* rhombohedral RhPt3Sb8(0001) surface [No. 148], 3.7 Å thick film: DFT-r2SCAN DOS within ~0.2 eV of EF 0.410 states/eV per atom
* ZrIr2Si, (001) film, about 10 Å thick (on the ordered crystal's own axes), with Ni for the outermost Ir: MS-PBEl DOS within ~0.2 eV of EF 0.546 states/eV per atom
* ZrTe3 [P21/m]: r²SCAN+D3(BJ) avg. interlayer spacing 10.11 angstrom
* Nb2PN [P63/mmc], Se substituting for P, 12.5% Se: DFT-PBEsol lattice parameter along the a axis 3.260 angstrom, length of lattice vector c 11.49 angstrom, average distance from the dopant site to its 6 nearest neighbors 2.671 angstrom, per-atom volume change ΔV/V0 1.126 %
* tetragonal PtCo2CuRu4 [No. 99]: DFT-PBEsol average volume per atom 12.6 Å^3/atom
* tetragonal MgTi2Nb [No. 123]: DFT-PBEsol theoretical E_gap 0.00 eV
* tetragonal Ba2HfS2Se2(001) surface [No. 139], 16.2 Å thick film: DFT-PBEsol electron affinity χ 4.19 eV
* orthorhombic Sn3CuO4 [No. 38], 2D form, 2 monolayers: rVV10 DOS within ~0.2 eV of EF 0.138 states/eV per atom
* rhombohedral Fe2Ni5 [No. 166]: DFT-PBEsol average volume per atom 10.6 Å^3/atom
* orthorhombic Ta5B2P [No. 69], neutral tantalum-site vacancy (V_Ta) (4-fold site), relative to the pure elements, supercell of 32 atoms: DFT-PBEsol E_f 3.13 eV
* orthorhombic SrCaAuAl(010) surface [No. 38], 8.7 Å thick film: DFT-HSE06 DOS within ~0.2 eV of EF 0.631 states/eV per atom
* rhombohedral ZrTi3NbN5 [No. 160], neutral niobium-on-titanium antisite (Nb_Ti) (site 1 of 3), relative to the pure elements, supercell of 40 atoms: PET-MAD-S 1.6 (machine-learned potential) (remark: doubtful: the cells may differ in a second way, such as a distortion that only some of them made, so their differences needn't come from the stated change) E_f 1.55 eV
* hexagonal Ti5Si3, rhenium incorporated on the silicon sublattice (Re_Si), 1/12 substitution: HSE12 DOS within ~0.4 eV of EF 0.403 states/eV per atom
* Ca4PtBiO [I4mm], S substituting for O, 1 in 5: DFT-r2SCAN DOS within ~0.4 eV of EF 0.314 states/eV per atom
* double perovskite La2NiRuO6, antimony incorporated on the nickel sublattice (Sb_Ni), 1/4 substitution: BEEF-vdW (remark: doubtful: it includes the strain energy of another functional's geometry) substitutional energy 0.17 eV
* MgHfSb [P4/nmm]: DFT-PBEsol formation energy -0.47 eV/atom